Formula; Symmetry; System; Functional; P–As bond length at the defect (64-site supercell, single k-point) [Å]
zincblende cadmium telluride; F-43m; As_{Te}-P_{Te} complex, charge state +1, Cs symmetry; PBEsol at r2SCAN's lattice; 2.311